Calculated properties

Mn1 S4 Sb2 [P-1], Cl-for-S substitution (site 2 of 4), 1 in 16 by rVV10 (remark: not the ground state) → substitution energy 0.06 eV
Ag1 Pd1 Sn4 [P4/mmm], (101) slab, 7.6 Å film by r2SCAN+SOC (remark: doubtful) → density of states within about 0.2 eV of the Fermi level 0.365 states/eV per atom
Ba1 Mg1 Zn2 [R-3m] by r²SCAN → lattice constant a 4.636 Å, lattice constant c 17.88 Å
Pb1 S1 Sn4 Te4 [I4/mmm] by r²SCAN → formation energy -0.32 eV per atom
L21 MnCo2Si, As-for-Mn substitution, 1 in 8 by PBEsol → substitution energy 1.20 eV
Cl12 K1 Na1 Tc2 [R-3m] by LDA (remark: doubtful: it includes the strain energy of another functional's geometry) → formation energy -1.16 eV per atom
Ge3 In8 O4 Si1 [C2] by PBEsol → energy of mixing from In2GeO and In2SiO in the I-42d structure 0.470 meV/atom
Hf1 O8 Si1 Sn2 [I-4m2], Al-for-Si substitution, 1 in 4 by r²SCAN (remark: doubtful) → substitution energy 2.62 eV
Nb1 O4 Rh1, (001) thin film, about 13 Å thick (on the ordered crystal's own axes) by PBEsol → ionization energy 5.80 eV
Rh1 W1 [P4/mmm], (101) slab, 11.2 Å film by LDA → density of states within about 0.2 eV of the Fermi level 0.786 states/eV per atom
Ga2 O7 V2 [C2/m], (110) slab, 14.6 Å film by r2SCAN+rVV10 → ionization energy 4.70 eV
Cd6 Mg1 Se1 Te6 [R3m], Sb-for-Se substitution, 1 in 4 by PBEsol → net spin moment of the cell 0.994 μB, largest spin moment on one atom 0.220 μB
ilmenite cadmium metastannate [R-3], C-for-O substitution, 1 in 24 by PBEsol+D3(BJ) (remark: doubtful: it includes the strain energy of another functional's geometry) → substitution energy 7.83 eV
Hf1 Si6 Ta1 V1 [P2], Sc-for-Ta substitution, 1 in 4 by HISS → density of states within about 0.4 eV of the Fermi level 0.224 states/eV per atom
Cu2 Ni1 Si1 [Fmmm] by HSE06 → calculated band gap 0.00 eV
Ga1 Hf2 Ni2, (101) thin film, about 12 Å thick (on the ordered crystal's own axes), with Fe for the outermost Ni by HSE06 → magnetic moment 0.10 μB per atom
NiV2O6 [C2/c], (001) surface, 10.6 Å film by mBEEF → calculated band gap 1.91 eV
MgHg2S3 [Imm2], (010) surface, 12.3 Å film by revTPSS → ionization energy 6.03 eV
Au3 Sc4 Sn1 [R-3m], (10-10) slab, 5.6 Å film by HSE06 → work function 3.83 eV
Nb5 Te4 [I4/m] by rev-vdW-DF2 → density of states within about 0.4 eV of the Fermi level 0.643 states/eV per atom
Ba2CuZn [R3m], (11-20) surface, 8.9 Å film by vdW-DF (remark: doubtful: it includes the strain energy of another functional's geometry) → surface energy 0.69 J/m²
Al1 Ti2 W1 [P4/mmm], (110) slab, 9.1 Å film by LDA (remark: doubtful: it includes the strain energy of another functional's geometry) → surface energy 2.48 J/m²
Mg5 Y1, (101) thin film, about 13 Å thick ({301} on the underlying tetragonal axes) by r²SCAN → work function 3.63 eV
Cl2 Fr1 I1 [R-3m] by SG4 → hole mass (harmonic mean over directions) 1.505 m_e, shear modulus (Hill average) 5.33 GPa, Young's modulus (Hill average) 13.33 GPa, elastic constant C11 16.20 GPa, elastic constant C12 6.09 GPa